## La3Cu(100) slab (Pnma, No. 62), 7.0 Å slab
GGA-PBEsol results
γ_surf: 0.93 J/m2

## Al2PSb(110) slab (I-42d, No. 122), 6.2 Å slab
r2SCAN+D3(BJ) results
γ_surf: 0.98 J/m2

## CrRh2(010) slab (Cmcm, No. 63), 6.8 Å slab
SevenNet-0 (machine-learned potential) results
γ_surf: 2.29 J/m2

## TiCoGe(10-10) slab (P6_3mc, No. 186), 6.9 Å slab
HSE06 hybrid DFT results
remark: doubtful: it includes the strain energy of another functional's geometry
γ_surf: 2.53 J/m2

## TaSnSe2(11-20) slab (P-6m2, No. 187), 6.8 Å slab
GGA-PBEsol results
γ_surf: 0.94 J/m2

## BaRhAg2In4(11-20) slab (R-3m, No. 166), 6.9 Å slab
HSE06 hybrid DFT results
remark: doubtful: it includes the strain energy of another functional's geometry
γ_surf: 0.67 J/m2

## RhPtNi2 (P4mm), (110) surface, 7.5 Å film
mBEEF results
remark: doubtful: it includes the strain energy of another functional's geometry
γ_surf: 2.07 J/m2

## rubidium iodate(100) slab (Pmn2_1, No. 31), 12.6 Å slab
HISS+SOC results
remark: doubtful: it includes the strain energy of another functional's geometry
γ_surf: 0.19 J/m2